{"formula": "Cd4 S1 Se1 Te2", "sg": "Pmm2", "xc": "r2SCAN+rVV10", "remark": "doubtful", "N(E) within ~0.2 eV of EF [states/eV per atom]": 0.116}
{"formula": "wurtzite SiGe", "sg": "P63mc", "xc": "HSE06", "computed bandgap energy [eV]": 1.06, "experiment": "Si0.5Ge0.5 (alloy, amorphous): optical gap 1.43 eV (film, hydrogenated a-Si,Ge:H, about 50 at.% Ge, magnetron sputtered, Tauc plot)"}
{"formula": "cubic BaTiO3", "xc": "LDA", "mass density [g/cc]": 6.274, "mean nearest-neighbour (NN) spacing [Å]": 2.140, "length of lattice vector a [Å]": 3.952, "mean distance d_avg of the 6 nearest atoms from the Ti site [Å]": 1.976, "experiment": "density 6 g/cm³ (cubic perovskite), a = 3.996 Å (cubic perovskite)"}
{"formula": "B1 In1 Sb2", "sg": "P3m1", "case": "+1.6% isotropic strain within the (11-20) plane", "xc": "revPBE+SOC", "N(E) within ~0.2 eV of EF [states/eV per atom]": 0.280, "⟨vF⟩ [10⁵ m/s]": 4.714}